| Formula | Space group | System | Theory | Remark | Surface energy [J/m²] | experiment |
|---|---|---|---|---|---|---|
| Fe4RuZr5(101) surface | P4/mmm, tetragonal | 6.2 Å film | PBEsol | - | 2.66 | - |
| Cu2Nb(11-20) surface | P6/mmm, hexagonal | 4.2 Å film | optB86b-vdW | doubtful: it includes the strain energy of another functional's geometry | 2.23 | - |
| AlMo2Ti(110) surface | F-43m, cubic | 11.0 Å film | r2SCAN | - | 2.22 | - |
| Pd2InSb | P21/c | (010) surface, 9.4 Å film | r2SCAN | - | 0.93 | - |
| Ga5PAs3Sb(11-20) surface | R3m, rhombohedral | 6.1 Å film | PET-OMat-S (machine-learned potential) | - | 0.54 | - |
| CoScGe(10-10) surface | P-62m, hexagonal | 5.5 Å film | HSE06 | doubtful: it includes the strain energy of another functional's geometry | 1.37 | - |
| LaCsTe2(11-20) surface | R-3m, rhombohedral | 9.4 Å film | SevenNet-0 (machine-learned potential) | - | 0.37 | - |
| MoNiCu | P-6m2 | (11-20) surface, 10.2 Å film | EAM (force field) | - | 1.63 | - |
| platinum(0001) surface | P63/mmc, hexagonal | 11.5 Å film | r2SCAN | - | 1.50 | Pt (Fm-3m): mean surface energy = 2.28 J/m² (at the melting point) |
| Bi2Ti(101) surface | I4/mcm, tetragonal | 8.9 Å film | MACE-MPA-0 (machine-learned potential) | - | 0.56 | - |
| NiCo5Mn6(001) surface | Immm, orthorhombic | 6.0 Å film | HSE06 | doubtful: it includes the strain energy of another functional's geometry | 1.19 | - |
| Ag3Au2(010) surface | Fdd2, orthorhombic | 10.5 Å film | EAM (force field) | doubtful: the cells may differ in a second way, such as a distortion that only some of them made, so their differences needn't come from the stated change | 0.99 | - |
| Nb2IrCo3 | P63/mmc | (10-10) surface, 12.3 Å film | MACE-MPA-0 (machine-learned potential) | - | 2.29 | - |
| Zr5FePt2 | Pbam | (100) surface, 7.2 Å film | HSE06 | doubtful: it includes the strain energy of another functional's geometry | 1.54 | - |
| Sc4FeTe | C2/c | (001) surface, 7.6 Å film | r2SCAN+rVV10 | doubtful: it includes the strain energy of another functional's geometry | 1.39 | - |
| Ba2RhNi2 | R-3m | (11-20) surface, 8.5 Å film | SevenNet-0 (machine-learned potential) | - | 0.69 | - |
| Ni4Co(10-11) surface | R-3m, rhombohedral | 4.2 Å film | SevenNet-0 (machine-learned potential) | - | 2.20 | - |
| Al5Cu2Ni2Ru(110) surface | P4/mmm, tetragonal | 8.4 Å film | MS-PBEl | doubtful: it includes the strain energy of another functional's geometry | 1.66 | - |
| LuCsTe2(11-20) surface | R-3m, rhombohedral | 4.4 Å film | r2SCAN+SOC | doubtful: it includes the strain energy of another functional's geometry | 0.25 | - |
| SnCdPb2Te4(110) surface | P4mm, tetragonal | 9.5 Å film | PET-OMAD-S (machine-learned potential) | - | 0.23 | - |
| ZrHf2C2N(10-10) surface | P-3m1, trigonal | 5.6 Å film | PET-OMat-S (machine-learned potential) | - | 3.38 | - |
| perovskite GaYO3(100) surface | Pnma, orthorhombic | 11.1 Å film | HSE06 | - | 1.29 | - |
| Ga2PdLaSi(010) surface | Imm2, orthorhombic | 12.6 Å film | HSE06 | doubtful: it includes the strain energy of another functional's geometry | 1.19 | - |
| Ag2GeSSe2(100) surface | Cmc21, orthorhombic | 6.1 Å film | vdW-DF3-opt2 | doubtful: it includes the strain energy of another functional's geometry | 0.26 | - |
| NiPt2Co(100) surface | I4/mmm, tetragonal | 3.8 Å film | HSE06 | doubtful: it includes the strain energy of another functional's geometry | 2.02 | - |
| Al6Ni2Co3Rh(001) surface | C2/m, monoclinic | 12.2 Å film | HSE06 | doubtful: it includes the strain energy of another functional's geometry | 2.03 | - |
| CaGa2SiN4 | I-42m | (100) surface, 4.9 Å film | r2SCAN | - | 2.11 | - |
| AgScTe2(11-20) surface | R3m, rhombohedral | 6.3 Å film | PBEsol | - | 0.45 | - |
| tin disulfide(110) surface | I-42d, tetragonal | 6.1 Å film | r2SCAN | - | 0.38 | - |
| TlNa2PS4(100) surface | I-42m, tetragonal | 14.1 Å film | PBEsol | - | 0.25 | - |
| AlAg2(010) surface | Cm, monoclinic | 4.4 Å film | HISS | doubtful: it includes the strain energy of another functional's geometry | 1.11 | - |
| ZnCd2Se3(010) surface | Imm2, orthorhombic | 6.3 Å film | HSE06 | - | 0.36 | - |